Simulation summary

We ran r²SCAN+rVV10 on the reaction Si-H + CH3OH → Si-OCH3 + H2 of one molecule with one Si-H bond in amorphous SiC:H dielectric whose H atomic fraction is 42% (represented by Si40C44H60) (at one 1.49 Å bond picked for a low transition state, with the attacked Si bonded to 1 H and 3 C, and the leaving H to 1 Si, at the transition state) (remark: the glass is a bond-switching model) and found that its imaginary vibrational frequency with the remaining glass atoms frozen is 1020 cm^-1, its Si–H distance (attacked atom to leaving atom) is 1.81 Å, its Si–O_mol distance at the attacked Si is 1.84 Å, its d(O_molecule–H_transferred) is 1.10 Å and its distance d between the departing hydrogen and the hydrogen being transferred is 1.19 Å. We ran r²SCAN+rVV10 on the reaction Se-Se + H2O → Se-OH + H-Se of one molecule with one Se-Se bond in amorphous As2Se3 (at one 2.46 Å bond picked for a low transition state, with the attacked Se bonded to 1 As and 1 Se, and the leaving Se to 1 As and 1 Se at an angle of 80° to the bond, at the transition state) (remark: a learned potential made the glass) and found that its imaginary vibrational frequency with the remaining glass atoms frozen is 125 cm^-1, its d(Se_attacked–Se_leaving) is 3.67 Å, its Se–O_mol distance at the attacked Se is 2.04 Å, its d(O_molecule–H_transferred) is 1.62 Å and its d(Se_leaving–H_transferred) is 1.53 Å. When the reaction Ge-Ge + H2S → Ge-SH + H-Ge of one molecule with one Ge-Ge bond in GeSe glass (at one 2.6 Å bond picked as typical, with the attacked Ge bonded to 3 Se and 1 Ge, and the leaving Ge to 2 Se and 1 Ge at angles of 94° and 103° to the bond, at the transition state) is calculated with r²SCAN+rVV10 (remark: a learned potential made the glass; the attacked bond doesn't fully break), the imaginary vibrational frequency with the remaining glass atoms frozen is 731 cm^-1, the d(Ge_attacked–Ge_leaving) is 2.57 Å, the Ge–S_mol distance at the attacked Ge is 2.53 Å, the d(S_molecule–H_transferred) is 1.88 Å and the d(Ge_leaving–H_transferred) is 1.65 Å.